With r2SCAN+D3(BJ), we obtain for a freestanding sheet of Bi2S3 (bismuth sulphide) (2L, parallel, top-layer S over bottom-layer Bi) a conduction band minimum below the vacuum level of 5.2 eV.